DFT results

Calculations on monoclinic Pd$_2$Pt$_6$GeSi$_7$ (space group Pm) (lattice parameters set to Pd$_2$Ni$_6$GeSi$_7$ values) with PBEsol (remark: doubtful: the result may have an error that comes from the set-up or the analysis) yield an average distance from the Pt site to the atoms in its nearest-neighbour shell of 2.516 Å.